First-principles data

[LDA] CuInAl (F-43m), (110) surface, 10.8 Å film (remark: doubtful: it includes the strain energy of another functional's geometry): surface energy γ = 1.16 J m-2
[PBEsol] Na3BN2 (P2_1/c), neutral N_i center, 24-site supercell: net μ_spin per cell = 1 μ_B, highest spin magnetic moment among all atomic sites = 0.332 μ_B